Computed values

Q: What does PET-OMat-S (machine-learned potential) give for hafnium zirconium nitride (Hf3Zr2N5) (Immm, orthorhombic)?
A: The formation energy from the elements is -1.8 eV per atom.